Simulation summary

| compound | symmetry | system | method | result |
|---|---|---|---|---|
| MgBeSe$_{2}$ | I$\bar{4}$2d | phosphorus substituting for selenium (P$_{\mathrm{Se}}$) | the study of a defect (r2SCAN, against HSE06's band edges) | ΔE$_{f}$ of the defect at midgap under optimal growth conditions for its formation 0.96 eV |
| (101) Ti$_{8}$P$_{9}$ surface | C2/m | - | r²SCAN | vacuum work function 4.3 eV |